{"compound": "Cd5HgO6", "space_group": "C2/m", "method": "r2SCAN+D3(BJ)", "energy of mixing from HgO and CdO in the C2/c structure [meV/atom]": 23.68}